Computed values

Q: What does r²SCAN + SOC give for holes in Ta₃Ru₅B₂ (P4/mbm) (remark: The undoped crystal's own electrons and holes change the coefficient by 10 μV/K or more up to 10²¹ per cm³ at 300 K, up to 10²¹ at 600 K and up to 10²¹ at 900 K, and the second set's often at heavier doping and lower temperature too. Those values, of which some even have their sign reversed, hang on the overlap, and on giving electrons and holes the same relaxation time. r2SCAN can close a real gap. HSE06 gives these bands no gap)?
A: The thermoelectric power (TEP) at 900 K with doping of 1e+18 per cubic centimetre is -8 μV/K and the thermoelectric power (TEP) at 900 K with doping of 1e+19 per cubic centimetre is -8 μV/K.

Q: What does HSE06 + SOC give for electrons in LiLaP4O12 (C2/c)?
A: The thermoelectric power (TEP) at 900 K with doping of 1e+18 per cubic centimetre is -574 μV/K, the thermoelectric power (TEP) at 900 K with doping of 1e+19 per cubic centimetre is -377 μV/K, the thermoelectric power (TEP) at 900 K with doping of 1e+20 per cubic centimetre is -193 μV/K and the thermoelectric power (TEP) at 900 K with doping of 1e+21 per cubic centimetre is -58 μV/K.

Task: estimate the r²SCAN + SOC result for electrons as charge carriers in Y₂BeO₄ (Pnma).
Answer: thermoelectric power (TEP) at 900 K with doping of 1e+21 per cubic centimetre -64 μV/K

Task: estimate the r²SCAN + SOC result for electrons as charge carriers in 6-manganese tetraphosphide (remark: The undoped crystal's own electrons and holes change the coefficient by 10 μV/K or more up to 10¹⁸ per cm³ at 600 K and up to 10²⁰ at 900 K, and the second set's often at heavier doping and lower temperature too. Those values, of which some even have their sign reversed, hang on the gap, and on giving electrons and holes the same relaxation time. r2SCAN usually makes a gap too narrow).
Answer: thermoelectric power (TEP) at 900 K with doping of 1e+19 per cubic centimetre -158 μV/K

Q: What does HSE06 + SOC give for holes in BaNbO2N (P4mm)?
A: The thermoelectric power (TEP) at 900 K with doping of 1e+18 per cubic centimetre is 879 μV/K, the thermoelectric power (TEP) at 900 K with doping of 1e+19 per cubic centimetre is 681 μV/K, the thermoelectric power (TEP) at 900 K with doping of 1e+20 per cubic centimetre is 483 μV/K and the thermoelectric power (TEP) at 900 K with doping of 1e+21 per cubic centimetre is 285 μV/K.

Task: estimate the HSE06 + SOC result for electrons as charge carriers in YNbN₂ (P6₃/mmc).
Answer: thermoelectric power (TEP) at 900 K with doping of 1e+18 per cubic centimetre -1 μV/K

Task: estimate the r²SCAN + SOC result for holes in BaAu₂SnS₄ (C222₁) (remark: The undoped crystal's own electrons and holes change the coefficient by 10 μV/K or more up to 10¹⁸ per cm³ at 900 K, and the second set's often at heavier doping and lower temperature too. Those values hang on the gap, and on giving electrons and holes the same relaxation time. r2SCAN usually makes a gap too narrow. HSE06 gives these bands a gap of 1.40 eV).
Answer: thermoelectric power (TEP) at 900 K with doping of 1e+21 per cubic centimetre 49 μV/K

Task: estimate the HSE06 + SOC result for electrons as charge carriers in scandium aluminate (P2₁/m).
Answer: thermoelectric power (TEP) at 900 K with doping of 1e+18 per cubic centimetre -777 μV/K, thermoelectric power (TEP) at 900 K with doping of 1e+19 per cubic centimetre -578 μV/K, thermoelectric power (TEP) at 900 K with doping of 1e+20 per cubic centimetre -381 μV/K and thermoelectric power (TEP) at 900 K with doping of 1e+21 per cubic centimetre -192 μV/K

Task: estimate the HSE06 + SOC result for holes in NiHf₂S₄ (Cm).
Answer: thermoelectric power (TEP) at 900 K with doping of 1e+18 per cubic centimetre 245 μV/K, thermoelectric power (TEP) at 900 K with doping of 1e+19 per cubic centimetre 467 μV/K, thermoelectric power (TEP) at 900 K with doping of 1e+20 per cubic centimetre 290 μV/K and thermoelectric power (TEP) at 900 K with doping of 1e+21 per cubic centimetre 136 μV/K

Q: What does r²SCAN + SOC give for electrons in Bi2GeS4 (R-3m) (remark: The undoped crystal's own electrons and holes change the coefficient by 10 μV/K or more up to 10¹⁸ per cm³ at 600 K and up to 10¹⁹ at 900 K, and the second set's often at heavier doping and lower temperature too. Those values hang on the gap, and on giving electrons and holes the same relaxation time. r2SCAN usually makes a gap too narrow. HSE06 gives these bands a gap of 0.73 eV)?
A: The thermoelectric power (TEP) at 900 K with doping of 1e+18 per cubic centimetre is -18 μV/K.

Q: What does HSE06 + SOC give for electrons as charge carriers in La₂Cu₂O₂SeS (P4mm)?
A: The thermoelectric power (TEP) at 900 K with doping of 1e+18 per cubic centimetre is -642 μV/K, the thermoelectric power (TEP) at 900 K with doping of 1e+19 per cubic centimetre is -445 μV/K, the thermoelectric power (TEP) at 900 K with doping of 1e+20 per cubic centimetre is -255 μV/K and the thermoelectric power (TEP) at 900 K with doping of 1e+21 per cubic centimetre is -119 μV/K.

Q: What does r²SCAN + SOC give for electrons as charge carriers in ordered GeTe₀.₈Se₀.₂ (I4/mmm) (remark: The undoped crystal's own electrons and holes change the coefficient by 10 μV/K or more up to 10¹⁹ per cm³ at 300 K, up to 10²⁰ at 600 K and up to 10²⁰ at 900 K, and the second set's often at heavier doping and lower temperature too. Those values, of which some even have their sign reversed, hang on the gap, and on giving electrons and holes the same relaxation time. r2SCAN usually makes a gap too narrow. HSE06 gives these bands a gap of 0.25 eV)?
A: The thermoelectric power (TEP) at 900 K with doping of 1e+19 per cubic centimetre is 53 μV/K and the thermoelectric power (TEP) at 900 K with doping of 1e+20 per cubic centimetre is -101 μV/K.

Task: estimate the HSE06 + SOC result for holes in LiB₆C (Amm2).
Answer: thermoelectric power (TEP) at 900 K with doping of 1e+18 per cubic centimetre 613 μV/K, thermoelectric power (TEP) at 900 K with doping of 1e+19 per cubic centimetre 418 μV/K, thermoelectric power (TEP) at 900 K with doping of 1e+20 per cubic centimetre 250 μV/K and thermoelectric power (TEP) at 900 K with doping of 1e+21 per cubic centimetre 156 μV/K

Task: estimate the r²SCAN + SOC result for holes in Bi₄SiSe₇ (P-3m1) (remark: The undoped crystal's own electrons and holes change the coefficient by 10 μV/K or more up to 10¹⁹ per cm³ at 300 K, up to 10²⁰ at 600 K and up to 10²¹ at 900 K, and the second set's often at heavier doping and lower temperature too. Those values, of which some even have their sign reversed, hang on the gap, and on giving electrons and holes the same relaxation time. r2SCAN usually makes a gap too narrow. HSE06 gives these bands a gap of 0.22 eV).
Answer: thermoelectric power (TEP) at 900 K with doping of 1e+20 per cubic centimetre 41 μV/K

Q: What does HSE06 + SOC give for holes in FePS (P21/c)?
A: The thermoelectric power (TEP) at 900 K with doping of 1e+18 per cubic centimetre is 681 μV/K, the thermoelectric power (TEP) at 900 K with doping of 1e+19 per cubic centimetre is 513 μV/K, the thermoelectric power (TEP) at 900 K with doping of 1e+20 per cubic centimetre is 321 μV/K and the thermoelectric power (TEP) at 900 K with doping of 1e+21 per cubic centimetre is 162 μV/K.

Q: What does HSE06 + SOC give for holes in Zn4InGaO7 (P63/mmc)?
A: The thermoelectric power (TEP) at 900 K with doping of 1e+18 per cubic centimetre is 785 μV/K, the thermoelectric power (TEP) at 900 K with doping of 1e+19 per cubic centimetre is 586 μV/K, the thermoelectric power (TEP) at 900 K with doping of 1e+20 per cubic centimetre is 388 μV/K and the thermoelectric power (TEP) at 900 K with doping of 1e+21 per cubic centimetre is 193 μV/K.

Task: estimate the r²SCAN + SOC result for electrons in Bi2Sn3Se6 (R-3m) (remark: The undoped crystal's own electrons and holes change the coefficient by 10 μV/K or more up to 10²⁰ per cm³ at 300 K, up to 10²⁰ at 600 K and up to 10²⁰ at 900 K, and the second set's often at heavier doping and lower temperature too. Those values, of which some even have their sign reversed, hang on the overlap, and on giving electrons and holes the same relaxation time. r2SCAN can close a real gap. HSE06 gives these bands a gap of 0.06 eV).
Answer: thermoelectric power (TEP) at 900 K with doping of 1e+20 per cubic centimetre 23 μV/K

Q: What does HSE06 + SOC give for electrons in MgHfF6 (R-3)?
A: The thermoelectric power (TEP) at 900 K with doping of 1e+20 per cubic centimetre is -413 μV/K and the thermoelectric power (TEP) at 900 K with doping of 1e+21 per cubic centimetre is -239 μV/K.

Q: What does HSE06 + SOC give for holes in LiLa₄CuO₈ (Cmmm)?
A: The thermoelectric power (TEP) at 900 K with doping of 1e+18 per cubic centimetre is 794 μV/K, the thermoelectric power (TEP) at 900 K with doping of 1e+19 per cubic centimetre is 596 μV/K, the thermoelectric power (TEP) at 900 K with doping of 1e+20 per cubic centimetre is 398 μV/K and the thermoelectric power (TEP) at 900 K with doping of 1e+21 per cubic centimetre is 204 μV/K.

Q: What does r²SCAN + SOC give for holes in D024 HfPd₃ (P6₃/mmc) (remark: The undoped crystal's own electrons and holes change the coefficient by 10 μV/K or more up to 10²¹ per cm³ at 300 K, up to 10²¹ at 600 K and up to 10²¹ at 900 K, and the second set's often at heavier doping and lower temperature too. Those values hang on the overlap, and on giving electrons and holes the same relaxation time. HSE06 gives these bands no gap)?
A: The thermoelectric power (TEP) at 900 K with doping of 1e+18 per cubic centimetre is 8 μV/K, the thermoelectric power (TEP) at 900 K with doping of 1e+19 per cubic centimetre is 8 μV/K and the thermoelectric power (TEP) at 900 K with doping of 1e+20 per cubic centimetre is 8 μV/K.

Q: What does HSE06 + SOC give for holes in ordered In₀.₅Ga₂.₅As₂ (R3m)?
A: The thermoelectric power (TEP) at 900 K with doping of 1e+20 per cubic centimetre is 0 μV/K.

Task: estimate the HSE06 + SOC result for holes in Cu₂ZnGeSe₂S₂ (Fmm2).
Answer: thermoelectric power (TEP) at 900 K with doping of 1e+18 per cubic centimetre 673 μV/K, thermoelectric power (TEP) at 900 K with doping of 1e+19 per cubic centimetre 482 μV/K, thermoelectric power (TEP) at 900 K with doping of 1e+20 per cubic centimetre 296 μV/K and thermoelectric power (TEP) at 900 K with doping of 1e+21 per cubic centimetre 157 μV/K

Q: What does HSE06 + SOC give for electrons in MgS (R3m)?
A: The thermoelectric power (TEP) at 900 K with doping of 1e+18 per cubic centimetre is -471 μV/K, the thermoelectric power (TEP) at 900 K with doping of 1e+19 per cubic centimetre is -276 μV/K and the thermoelectric power (TEP) at 900 K with doping of 1e+20 per cubic centimetre is -118 μV/K.

Q: What does r²SCAN + SOC give for electrons as charge carriers in Sc₂Rh₅AlB₂ (P4/mbm) (remark: The undoped crystal's own electrons and holes change the coefficient by 10 μV/K or more up to 10²¹ per cm³ at 300 K, up to 10²¹ at 600 K and up to 10²¹ at 900 K, and the second set's often at heavier doping and lower temperature too. Those values, of which some even have their sign reversed, hang on the overlap, and on giving electrons and holes the same relaxation time. r2SCAN can close a real gap)?
A: The thermoelectric power (TEP) at 900 K with doping of 1e+18 per cubic centimetre is 32 μV/K, the thermoelectric power (TEP) at 900 K with doping of 1e+19 per cubic centimetre is 32 μV/K and the thermoelectric power (TEP) at 900 K with doping of 1e+21 per cubic centimetre is 18 μV/K.

Q: What does HSE06 + SOC give for holes in BiScS₃ (R3c)?
A: The thermoelectric power (TEP) at 900 K with doping of 1e+18 per cubic centimetre is 724 μV/K, the thermoelectric power (TEP) at 900 K with doping of 1e+19 per cubic centimetre is 526 μV/K, the thermoelectric power (TEP) at 900 K with doping of 1e+20 per cubic centimetre is 329 μV/K and the thermoelectric power (TEP) at 900 K with doping of 1e+21 per cubic centimetre is 145 μV/K.

Task: estimate the HSE06 + SOC result for electrons as charge carriers in magnesium ultraphosphate (P2₁/c).
Answer: thermoelectric power (TEP) at 900 K with doping of 1e+18 per cubic centimetre -559 μV/K, thermoelectric power (TEP) at 900 K with doping of 1e+19 per cubic centimetre -361 μV/K and thermoelectric power (TEP) at 900 K with doping of 1e+20 per cubic centimetre -174 μV/K

Q: What does HSE06 + SOC give for holes in BiN2F5 (Immm) (remark: The holes are so heavy that they may hop rather than move in bands, which the calculation assumes)?
A: The thermoelectric power (TEP) at 900 K with doping of 1e+18 per cubic centimetre is 898 μV/K, the thermoelectric power (TEP) at 900 K with doping of 1e+19 per cubic centimetre is 699 μV/K, the thermoelectric power (TEP) at 900 K with doping of 1e+20 per cubic centimetre is 501 μV/K and the thermoelectric power (TEP) at 900 K with doping of 1e+21 per cubic centimetre is 301 μV/K.

Task: estimate the r²SCAN + SOC result for electrons as charge carriers in hafnium silicon telluride (P4/nmm) (remark: The undoped crystal's own electrons and holes change the coefficient by 10 μV/K or more up to 10²¹ per cm³ at 300 K, up to 10²¹ at 600 K and up to 10²¹ at 900 K, and the second set's often at heavier doping and lower temperature too. Those values hang on the overlap, and on giving electrons and holes the same relaxation time. r2SCAN can close a real gap. HSE06 gives these bands no gap).
Answer: thermoelectric power (TEP) at 900 K with doping of 1e+21 per cubic centimetre -1 μV/K

Q: What does HSE06 + SOC give for holes in Ge5As2Te8 (P-3m1)?
A: The thermoelectric power (TEP) at 900 K with doping of 1e+18 per cubic centimetre is 115 μV/K, the thermoelectric power (TEP) at 900 K with doping of 1e+19 per cubic centimetre is 152 μV/K and the thermoelectric power (TEP) at 900 K with doping of 1e+20 per cubic centimetre is 213 μV/K.

Task: estimate the HSE06 + SOC result for holes in half-Heusler TaFeSb (F-43m).
Answer: thermoelectric power (TEP) at 900 K with doping of 1e+18 per cubic centimetre 808 μV/K, thermoelectric power (TEP) at 900 K with doping of 1e+19 per cubic centimetre 611 μV/K, thermoelectric power (TEP) at 900 K with doping of 1e+20 per cubic centimetre 413 μV/K and thermoelectric power (TEP) at 900 K with doping of 1e+21 per cubic centimetre 223 μV/K

Q: What does HSE06 + SOC give for holes in NaZn(SO₄)F (C2/c)?
A: The thermoelectric power (TEP) at 900 K with doping of 1e+18 per cubic centimetre is 841 μV/K, the thermoelectric power (TEP) at 900 K with doping of 1e+19 per cubic centimetre is 643 μV/K, the thermoelectric power (TEP) at 900 K with doping of 1e+20 per cubic centimetre is 444 μV/K and the thermoelectric power (TEP) at 900 K with doping of 1e+21 per cubic centimetre is 250 μV/K.

Q: What does HSE06 + SOC give for holes in Cu₂CdSnTe₂S₂ (Fmm2)?
A: The thermoelectric power (TEP) at 900 K with doping of 1e+18 per cubic centimetre is -7 μV/K, the thermoelectric power (TEP) at 900 K with doping of 1e+19 per cubic centimetre is 404 μV/K, the thermoelectric power (TEP) at 900 K with doping of 1e+20 per cubic centimetre is 266 μV/K and the thermoelectric power (TEP) at 900 K with doping of 1e+21 per cubic centimetre is 125 μV/K.